DFT results

## orthorhombic NbTa$_{2}$VO$_{8}$ (No. 44)
PBEsol results
lattice constant a: 6.737 Å
lattice constant b: 6.806 Å
lattice constant c: 5.917 Å
density: 7.757 g/cm³
mean distance to the nearest neighbour: 1.991 Å

## Pb2RuTaO6 (P4/mmm), -1% uniaxial strain along [001]
PBEsol results
lattice constant a: 4.011 Å
lattice constant c: 7.877 Å
density: 10.38 g/cm³
mean distance to the nearest neighbour: 2.116 Å
shortest distance from O to its first shell of neighbours: 1.946 Å
longest distance from O to its first shell of neighbours: 2.005 Å

## monoclinic GeSi$_{2}$N$_{4}$ (No. 6), uniaxial strain ε = +0.5% along [010]
PBE results
lattice constant a: 7.777 Å
lattice constant b: 2.999 Å
lattice constant c: 7.808 Å
density: 3.879 g/cm³
mean distance to the nearest neighbour: 1.758 Å
shortest distance from Ge to its first shell of neighbours: 1.823 Å

## trigonal Sn$_{2}$CuAu (No. 156)
r2SCAN results
lattice constant a: 4.256 Å
lattice constant c: 15.87 Å
density: 9.962 g/cm³
mean distance to the nearest neighbour: 2.664 Å

## In4PAsSb2 (I-4)
LDA results
lattice constant a: 6.204 Å
lattice constant c: 12.33 Å
density: 5.659 g/cm³
mean distance to the nearest neighbour: 2.616 Å
shortest distance from As to its first shell of neighbours: 2.621 Å
longest distance from As to its first shell of neighbours: 2.621 Å

## trigonal ordered InAs$_{0.5}$Sb$_{0.5}$ (No. 156), at 1.5 GPa
r2SCAN results
lattice constant a: 4.426 Å
lattice constant c: 7.298 Å
density: 5.719 g/cm³
mean distance to the nearest neighbour: 2.675 Å
shortest distance from As to its first shell of neighbours: 2.631 Å
longest distance from As to its first shell of neighbours: 2.678 Å

## Mg2Pb (Fm-3m), at 6 GPa
r2SCAN results
lattice constant a: 6.573 Å
density: 5.984 g/cm³
mean distance to the nearest neighbour: 2.846 Å
shortest distance from Pb to its first shell of neighbours: 2.846 Å
longest distance from Pb to its first shell of neighbours: 2.846 Å
change in volume: -10.51 %
measured: Mg2Pb (antifluorite, Fm-3m) at ambient pressure: density 5.1 g/cm³; Mg2Pb (CaF2 type, Fm-3m) at ambient pressure: a = 6.8 Å

## rhombohedral ZnSiAsSb (No. 160), (0001) biaxial strain, ε = -1%
PBE results
lattice constant a: 4.130 Å
lattice constant c: 20.55 Å
density: 4.763 g/cm³
mean distance to the nearest neighbour: 2.521 Å
shortest distance from As to its first shell of neighbours: 2.493 Å
longest distance from As to its first shell of neighbours: 2.542 Å